HSE06 gives Ni substituting for B in MnB2SnO6 (space group R-3) (1 in 8) a calculated widest band gap in the vicinity of the Fermi level of 2.880 eV, a calculated occupied-unoccupied gap of 0.000 eV, a total magnetic moment per cell of 21 μB and a largest local spin magnetic moment μ_spin of 4.500 μB.
HSE06 predicts that a neutral F vacancy in rorisite (CaFCl) (space group P4/nmm) (under +1.2% of biaxial strain in the (001) plane, 24-atom cell) has a calculated widest band gap in the vicinity of the Fermi level of 4.634 eV, a calculated occupied-unoccupied gap of 1.593 eV, a total magnetic moment per cell of 1 μB and a largest local spin magnetic moment μ_spin of 0.037 μB.
PBEsol predicts that the (11-20) facet of rhombohedral SrNi2Ge (space group R-3m) (6.1 Å thick film) has a calculated bandgap of 0.00 eV.
PBEsol predicts that Mn_{Fe} in tetragonal FeAl3Si2 (space group I4cm) (substitution level 1/4) has a substitution energy E_sub of 0.33 eV.
optB88-vdW predicts that tetragonal Au2HgO4 (space group I41/a) (remark: doubtful: it includes the strain energy of another functional's geometry) has a formation enthalpy of -0.42 eV per atom.
HSE06 predicts that V_{Cl}[0] in rock-salt KCl (space group Fm-3m) (32-atom host supercell) has a calculated widest band gap in the vicinity of the Fermi level of 4.849 eV, a calculated occupied-unoccupied gap of 0.728 eV, a total magnetic moment per cell of 1 μB and a largest local spin magnetic moment μ_spin of 0.015 μB. Measurements on undoped KCl (rocksalt, Fm-3m) find a band gap of 8.4 eV.
r2SCAN predicts that Sc2InAlN4 (space group R3m) has a cell length a of 6.280 Å and a c of 30.69 Å.
HSE06 predicts that rhombohedral BaNi4O8 (space group R-3m) has an electronic DOS in a window of about ±0.4 eV centered on the Fermi energy of 0.020 states/eV per atom and a spin polarisation of the electronic states near the Fermi level of 2.70 %.